## Ag2CuPTe4 (space group I-4), at 300 K
r2SCAN+rVV10 results
lattice contribution to the thermal conductivity along a within one grain of size 100 nm: 0.49 W/m·K
lattice thermal conductivity along the b axis within a single 100 nm grain: 0.49 W/m·K
c-axis κ_ph within one 100 nm crystallite: 0.39 W/m·K

## AuPO4 (gold(III) phosphate) (space group C2/c), at 600 K
r2SCAN meta-GGA results
lattice contribution to the thermal conductivity along a within one grain of size 100 nm: 4.9 W/m·K
lattice thermal conductivity along the b axis within a single 100 nm grain: 1.8 W/m·K
c-axis κ_ph within one 100 nm crystallite: 4.2 W/m·K

## BaAl(BO3)F2 (barium aluminum borate difluoride) (space group P-62c), at 600 K
r2SCAN meta-GGA results
lattice contribution to the thermal conductivity along a within one grain of size 100 nm: 1.7 W/m·K
lattice thermal conductivity along the b axis within a single 100 nm grain: 1.7 W/m·K
c-axis κ_ph within one 100 nm crystallite: 1.2 W/m·K

## CuBr2 (copper dibromide) (space group C2/m), at 300 K
r2SCAN+rVV10 results
lattice contribution to the thermal conductivity along a within one grain of size 100 nm: 0.80 W/m·K
lattice thermal conductivity along the b axis within a single 100 nm grain: 5.3 W/m·K
c-axis κ_ph within one 100 nm crystallite: 0.42 W/m·K

## Ga2AlTe3 (space group C2/m), at 300 K
r2SCAN+rVV10 results
lattice contribution to the thermal conductivity along a within one grain of size 100 nm: 1.0 W/m·K
lattice thermal conductivity along the b axis within a single 100 nm grain: 6.0 W/m·K
c-axis κ_ph within one 100 nm crystallite: 1.4 W/m·K

## AlSiP (space group R3m), at 600 K
r2SCAN meta-GGA results
lattice contribution to the thermal conductivity along a within one grain of size 100 nm: 20 W/m·K
lattice thermal conductivity along the b axis within a single 100 nm grain: 20 W/m·K
c-axis κ_ph within one 100 nm crystallite: 14 W/m·K

## CeCuH4 (space group Ama2), at 300 K
r2SCAN meta-GGA results
remark: metallic, and in good metals electrons carry most of the heat; the lattice part leaves out scattering by electrons, so may be too high
lattice contribution to the thermal conductivity along a within one grain of size 100 nm: 6.6 W/m·K
lattice thermal conductivity along the b axis within a single 100 nm grain: 6.5 W/m·K
c-axis κ_ph within one 100 nm crystallite: 7.0 W/m·K

## FrAuSiS3 (space group C2/m), at 600 K
r2SCAN+rVV10 results
lattice contribution to the thermal conductivity along a within one grain of size 100 nm: 0.34 W/m·K
lattice thermal conductivity along the b axis within a single 100 nm grain: 0.34 W/m·K
c-axis κ_ph within one 100 nm crystallite: 0.55 W/m·K